Compound & Space group & System & Functional & Remark & Result & experiment \\
\hline
MgZn3O4 & I222 & N substituting for O, under -1.5% of biaxial strain in the (100) plane, 1 in 16 & HSEsol & - & calculated gap between filled and empty levels 1.428 eV; net spin moment of the cell 1 μB; largest spin moment on one atom 0.575 μB & - \\
Al$_2$Se$_2$ClBr & Pmm2, no. 25 & neutral interstitial lithium, -1.2% biaxial strain in the (001) plane of the ordered structure, 24-atom supercell, referenced to the pure elements & r2SCAN+D3(BJ) & doubtful: it includes the strain energy of another functional's geometry & defect formation energy -0.3 eV & - \\
alpha-quartz SiO2 & P3121 & (0001) surface, 7.4 Å film & BLYP & - & electron affinity 4.9 eV & SiO2 (phase not stated): electron affinity = 0.9 eV \\
ordered In$_{0.75}$Ga$_{0.25}$S & Cm, no. 8 & freestanding sheet, 1 ML & DFT-LDA & doubtful & electron affinity 4.5 eV & - \\
ordered Si$_{0.5}$Ge$_{0.5}$ & P-3m1, no. 164 & (11-20)-oriented surface, film thickness: 9.9 Å, termination: H & DFT-LDA & - & ionization potential 4.7 eV & - \\
ordered Ga$_{0.2}$Al$_{0.8}$Sb & Imm2, no. 44 & - & HSE06+D3(BJ) & - & calculated smallest direct gap 1.865 eV & Ga0.2Al0.8Sb (alloy, F-43m): band gap = 1.49 eV (300 K, cast ingot, p-type 8.6e17 to 2.8e18 cm-3, optical) \\
4H-germanium & P6$_3$/mmc, no. 194 & (0001)-oriented surface, film thickness: 6.7 Å, termination: H & DFT (PBE) & - & electron affinity 4.1 eV & - \\
Hf$_3$SSe$_5$ & R3, no. 146 & freestanding sheet, 2L & DFT-LDA & - & hole mass (harmonic mean over directions) 0.181 m_e & - \\
vacancy-ordered double perovskite rubidium hexachlorostannate(IV) & Fm-3m, no. 225 & (111)-oriented surface, film 17.5 angstroms in thickness & r2SCAN meta-GGA & - & surface energy 0.1 J/m² & - \\
GeSc2SeTe2S & Imm2 & - & DFT (PBEsol) & - & mean distance from S to its 4 nearest neighbours 2.719 Å & - \\
hexagonal Laves phase CaMg$_2$ & - & zirconium dopant on a calcium site, sublattice concentration 1/12 & DFT (PBEsol) & doubtful & substitution energy 1.4 eV & - \\
CuAu-I-type GaAs$_{0.5}$Sb$_{0.5}$ & - & - & DFT (PBE) & - & lattice constant a 4.230 Å; lattice constant c 5.993 Å; density 5.206 g/cm³; mean distance to the nearest neighbour 2.564 Å; mean distance from Ga to its 4 nearest neighbours 2.593 Å & - \\
Cd$_2$Zn$_2$Se$_3$Te & Cm, no. 8 & (010)-oriented surface, film 8.4 angstroms in thickness & DFT (PBEsol) & - & calculated band gap 1.6 eV & - \\
phase III nitrate of potash & - & (11-20)-oriented surface, film 11.0 angstroms in thickness & r2SCAN meta-GGA & - & electron affinity 2.9 eV & - \\
Na$_2$Sb$_4$O$_{11}$ & R-3c, no. 167 & neutral sodium vacancy defect, 34-atom host supercell, chemical potentials taken from the elemental phases & r2SCAN meta-GGA & - & defect formation energy 5.8 eV & - \\
Hf$_2$Zr$_2$Nb$_2$C$_3$N$_3$ & Pm, no. 6 & - & DFT (PBEsol) & - & mean distance from Hf to its 6 nearest neighbours 2.263 Å; mean distance from Zr to its 6 nearest neighbours 2.275 Å & - \\